First-principles data

Q: What does RPBE//rev-vdW-DF2 give for HCOOH(a) → HCO(a) + OH(a) on Ir(111) precovered with 7.8 × 10¹⁴ CO/cm² (slab cell with a surface area of 1.03 nm²) (remark: the layer rearranges into a higher form than its reference, and a lower one may exist)?
A: The activation barrier for the back reaction starting from separately adsorbed products is 0.27 eV and the coverage-induced shift of the transition-state energy from its clean-surface value, both relative to the gas phase is 1.04 eV.

Q: What does optB88-vdW//rev-vdW-DF2 give for Si3H8_ad → SiH3SiH2_ad + SiH3_ad on Nb-precovered NbSi2(10-12) (Si-term., 16.9 Nb_ad/nm²) (slab cell with a surface area of 1.53 nm²) (remark: the same calculation in rev-vdW-DF2 missed its lab check on clean surfaces' barriers; the surface itself rearranges; the layer rearranges into a lower form than its reference; an adsorbed state may be short-lived; the layer is metastable; only an estimate, as no saddle converged; a reactant or product has no intact minimum)?
A: The activation barrier for the back reaction starting from separately adsorbed products is 2.59 eV.

Q: What does rev-vdW-DF2 give for the reaction SiHCl3* → SiHCl2* + Cl* on Si-terminated MnP-type RhSi(011) (axes b < a < c) precovered with 20.2 Rh per nm² (1.58 nm² cell) (remark: this method missed its lab check on clean surfaces' barriers; the saddle is mainly another motion than the bond's breaking)?
A: The activation barrier for the back reaction starting from separately adsorbed products is 2.85 eV and the transition-state energy referenced to the vapour-phase reactant is -0.70 eV.

Q: What does RPBE//rev-vdW-DF2 give for the SiH3Cl* → SiH2Cl* + H* step on Co/Si-terminated CoSi(100) carrying 3.2 preadsorbed N,N'-dimethylacetamidinate (Me-amd) ligands per nm² (1.56 nm² cell, Me-amd: N,N'-dimethylacetamidinate) (remark: the layer rearranges into a lower form than its reference; the layer has a lower arrangement that the search missed; the surface itself rearranges; the layer rearranges into a higher form than its reference, and a lower one may exist)?
A: The activation barrier for the back reaction starting from separately adsorbed products is 0.70 eV.

Task: estimate the RPBE//rev-vdW-DF2 result for the reaction SiH2I2* → SiHI2* + H* on Si-terminated TaSi2(10-12) precovered with 7.9 CH3O per nm² (slab cell with a surface area of 1.53 nm²) (remark: the surface itself rearranges; the layer rearranges into a lower form than its reference; the layer has a lower arrangement that the search missed; counts from the reactant's rearranged layer; the top may be too high, as its layer is in a higher form than the reactant's; the search may have missed a lower arrangement of the layer; may include a further rebuilding of the surface).
Answer: activation barrier for the back reaction starting from separately adsorbed products 1.38 eV

Q: What does RPBE//rev-vdW-DF2 give for HCOOH* → HCOO* + H* on Mo(110) already carrying 10.7 × 10¹⁴ CO/cm² (slab cell with a surface area of 1.12 nm²)?
A: The activation barrier for the back reaction starting from separately adsorbed products is 1.55 eV and the coverage-induced shift of the transition-state energy from its clean-surface value, both relative to the gas phase is 1.75 eV.